{"compound": "BaH₂Te₂O₈", "space_group": "P2₁/c, #14", "method": "DFT-r2SCAN", "average QTAIM atomic volume of Ba [Å^3]": 25.2, "average QTAIM atomic volume of H [Å^3]": 1.6, "average QTAIM atomic volume of Te [Å^3]": 8.9, "average QTAIM atomic volume of O [Å^3]": 15.5}
{"compound": "Sr₂CaSnN", "space_group": "P4/mmm, #123", "method": "r²SCAN+rVV10", "PDOS(E_F) of strontium 4d orbitals per eV per atom of Sr": 0.38, "PDOS(E_F) of calcium 3d orbitals per eV per atom of Ca": 0.21, "PDOS(E_F) of tin 5s orbitals per eV per atom of Sn": 0.008, "PDOS(E_F) of tin 5p orbitals per eV per atom of Sn": 1.39, "PDOS(E_F) of nitrogen 2p orbitals per eV per atom of N": 0.40}
{"compound": "RuSbAs", "space_group": "Pmn2₁, #31", "method": "DFT-r2SCAN", "formation enthalpy [eV atom⁻¹]": -0.35}
{"compound": "BaPdPt2", "space_group": "R-3m", "method": "DFT-r2SCAN", "density of states at the Fermi level [per eV per atom]": 0.64}
{"compound": "Mg8Ga3Sn3", "space_group": "P-1", "method": "DFT-r2SCAN", "formation enthalpy [eV atom⁻¹]": -0.06}
{"compound": "Na2CaThSe4", "space_group": "P2/m", "method": "r²SCAN+rVV10", "average partial charge on sodium by Bader partitioning [e]": 0.86, "average partial charge on calcium by Bader partitioning [e]": 1.50, "average partial charge on thorium by Bader partitioning [e]": 2.24, "average partial charge on selenium by Bader partitioning [e]": -1.36}
{"compound": "ScRh6Si4", "space_group": "P-6m2", "method": "DFT-r2SCAN", "Sc 3d orbital occupancy per atom": 1.7, "occupied Sc 3d band centre relative to E_F [eV]": -2.46, "Rh 4d orbital occupancy per atom": 8.4, "occupied Rh 4d band centre relative to E_F [eV]": -3.09, "Si 3p orbital occupancy per atom": 2.7, "occupied Si 3p band centre relative to E_F [eV]": -4.39}
{"compound": "K₂CaNpSe₄", "space_group": "P2/m, #10", "method": "r²SCAN+rVV10", "shortest Np–Se bond length [Å]": 2.80, "shortest Ca–Se bond length [Å]": 2.95, "shortest K–Se bond length [Å]": 3.23}
{"compound": "TlIn(SeO4)2", "space_group": "C2/m", "method": "DFT-r2SCAN", "hole effective mass along a direction 18° from [101̄] [m₀]": 2.6, "hole effective mass along b [m₀]": 3.1, "hole effective mass along a direction 17° from [101] [m₀]": 20}
{"compound": "YMg₆Zr", "space_group": "P4/mmm, #123", "method": "DFT-r2SCAN", "Y 4d orbital occupancy per atom": 3.0, "occupied Y 4d band centre relative to E_F [eV]": -1.11, "Zr 4d orbital occupancy per atom": 3.8, "occupied Zr 4d band centre relative to E_F [eV]": -1.25}
{"compound": "CsCrP2O2Se4S", "space_group": "C2", "method": "r²SCAN+rVV10", "Cs 5p orbital occupancy per atom": 6.0, "occupied Cs 5p band center relative to the valence band maximum [eV]": -9.29, "Cr 3d orbital occupancy per atom": 4.5, "occupied Cr 3d band center relative to the valence band maximum [eV]": -1.67, "P 3p orbital occupancy per atom": 1.9, "occupied P 3p band center relative to the valence band maximum [eV]": -5.92}
{"compound": "AgInSnBr₆", "space_group": "P4₂nm, #102", "method": "r²SCAN+rVV10", "energy above the convex hull [meV/atom]": 50, "E_coh [eV atom⁻¹]": 2.79, "ρ_calc [g/cc]": 4.86, "formation energy per atom including spin-orbit coupling [eV atom⁻¹]": -0.765}
{"compound": "C₁₄H₁₃F₂N₃O₂S", "space_group": "P1̄, #2", "method": "DFT-r2SCAN", "r2SCAN band gap without spin-orbit coupling [eV]": 2.11}
{"compound": "WGaAl₄", "space_group": "P6₃22, #182", "method": "DFT-r2SCAN", "lightness (L*)": 81, "CIE a*": -4, "CIELAB yellow-blue coordinate b*": 1, "metric chroma C*_ab": 4}
{"compound": "BaHo2PdO5", "space_group": "P4/mbm", "method": "DFT-r2SCAN", "K_0 [GPa]": 153}
{"compound": "Ni₁₅CuSn₄", "space_group": "P4/mmm, #123", "method": "DFT-r2SCAN", "magnetization M [Bohr magnetons per atom]": 0.15}